Computed values

Compound & Space group & Case & Functional & Highest phonon energy [meV] \\
\hline
YAu intermetallic & Cmcm & - & PBEsol with spin–orbit coupling & 20 \\
niobium boride Nb$_{3}$B$_{2}$ & P4/mbm & - & DFT-r2SCAN & 80 \\
ordered Ga$_{0.125}$Al$_{0.875}$N & Cm & conduction-band electrons & PBEsol on HSE06 bands & 112 \\
CaAg$_{2}$ intermetallic & Imma & - & DFT-r2SCAN & 24 \\
ordered Ga$_{0.875}$Al$_{0.125}$As & F$\bar{4}$3m & holes in the valence band & PBEsol on HSE06 bands with spin–orbit coupling & 45 \\
Y2PdCuGa4 & Amm2 & - & DFT-r2SCAN & 30 \\
niobium boride NbB$_{2}$ & I4$_{1}$/amd & - & DFT-r2SCAN & 97 \\
hafnium nickel silicide HfNi$_{2}$Si$_{2}$ & I4/mmm & - & PBEsol with spin–orbit coupling & 64 \\
MgCd3Te4 & P-43m & holes & PBEsol on HSE06 bands with spin–orbit coupling & 32 \\
LiCaPb intermetallic & P$\bar{6}$m2 & - & DFT-r2SCAN & 44 \\
Sc$_{3}$Mg$_{4}$Al intermetallic & Immm & - & DFT-r2SCAN & 38 \\
IrSb & P63/mmc & - & DFT-r2SCAN & 25 \\
titanium phosphide Ti$_{4}$P$_{3}$ & I$\bar{4}$3d & - & DFT-r2SCAN & 50 \\
barium iridium oxide Ba$_{2}$IrO$_{3}$ & Immm & - & DFT-r2SCAN & 98 \\
Rh3Tl2S2 & R-3m & - & DFT-r2SCAN & 50 \\
Hf2NbC3 & P-3m1 & - & PBEsol with spin–orbit coupling & 87 \\
ScAu2In & Fm-3m & - & DFT-r2SCAN & 25 \\
MgNi2Sb & Fm-3m & - & DFT-r2SCAN & 36 \\
Mg$_{3}$Pd intermetallic & P6$_{3}$cm & - & DFT-r2SCAN & 39 \\
InNbS2 & P-6m2 & - & DFT-r2SCAN & 53 \\
wurtzite-derived Mg$_{2}$PN$_{3}$ & - & holes in the valence band & PBEsol on HSE06 bands & 140 \\
Ca2Cu & Pnma & - & DFT-r2SCAN & 24 \\
Sc$_{4}$P$_{3}$Se & Cmmm & - & DFT-r2SCAN & 44 \\
LaPdAu4 & P-6m2 & - & DFT-r2SCAN & 26 \\
Ti$_{4}$GeN$_{3}$ & P6$_{3}$/mmc & - & DFT-r2SCAN & 74 \\
MgAl2O4 spinel & Fd-3m & electrons & PBEsol on HSE06 bands & 106 \\
zirconium silicide Zr$_{2}$Si & I4/mcm & - & DFT-r2SCAN & 42 \\
LaNi & Cmcm & - & DFT-r2SCAN & 19 \\
spinel CuRh$_{2}$S$_{4}$ & - & - & DFT-r2SCAN & 48 \\
LaCu2Si2 & I4/mmm & - & DFT-r2SCAN & 47 \\
Sc$_{4}$Sn$_{2}$CN & P$\bar{3}$m1 & - & DFT-r2SCAN & 75 \\
lanthanum rhodium silicide LaRhSi$_{2}$ & Cmcm & - & DFT-r2SCAN & 44 \\